{"compound": "YMg₂Rh₂", "space_group": "P4/mbm, No. 127", "method": "r2SCAN", "formation enthalpy [eV atom⁻¹]": -0.53}
{"compound": "Cu₂MnAlSe₄", "space_group": "I4̄2m, No. 121", "method": "r2SCAN", "formation enthalpy [eV atom⁻¹]": -0.66}
{"compound": "La₂Rh₃", "space_group": "Cmce, No. 64", "method": "r2SCAN", "formation enthalpy [eV atom⁻¹]": -0.68}
{"compound": "CdAu₂F₁₂", "space_group": "C2/c, No. 15", "method": "r2SCAN", "formation enthalpy [eV atom⁻¹]": -1.33}
{"compound": "CuMg(SeO₃)₂", "space_group": "C2/m, No. 12", "method": "r2SCAN", "formation enthalpy [eV atom⁻¹]": -1.25}
{"compound": "Sr₂CdPuO₆", "space_group": "P2₁/c, No. 14", "method": "r2SCAN+U", "formation enthalpy [eV atom⁻¹]": -2.71}
{"compound": "CoIn₂Sn", "space_group": "Cmcm, No. 63", "method": "r2SCAN", "formation enthalpy [eV atom⁻¹]": 0.09}
{"compound": "K₃La₃ZrSe₈", "space_group": "R3̄m, No. 166", "method": "r2SCAN+rVV10", "formation enthalpy [eV atom⁻¹]": -1.97}
{"compound": "La₄NBr₅", "space_group": "C2/m, No. 12", "method": "r2SCAN+rVV10", "formation enthalpy [eV atom⁻¹]": -1.96}
{"compound": "Y4Rh3Ga16", "space_group": "P4/mmm", "method": "r2SCAN", "formation enthalpy [eV atom⁻¹]": -0.69}
{"compound": "Ca₂SnRuO₆", "space_group": "P2₁/c, No. 14", "method": "r2SCAN", "formation enthalpy [eV atom⁻¹]": -2.25}
{"compound": "KMgFe(PO₄)₂", "space_group": "P2₁/c, No. 14", "method": "r2SCAN+U", "formation enthalpy [eV atom⁻¹]": -2.56}
{"compound": "AgGaAl₂", "space_group": "P4/mmm, No. 123", "method": "r2SCAN", "formation enthalpy [eV atom⁻¹]": 0.06}
{"compound": "Fe₂NbTe₃", "space_group": "P2₁/m, No. 11", "method": "r2SCAN+rVV10", "formation enthalpy [eV atom⁻¹]": -0.29}
{"compound": "La₂Pt₃AuAl₄", "space_group": "P4̄m2, No. 115", "method": "r2SCAN", "formation enthalpy [eV atom⁻¹]": -1.10}
{"compound": "LaMoN₃", "space_group": "P4mm, No. 99", "method": "r2SCAN", "formation enthalpy [eV atom⁻¹]": -1.08}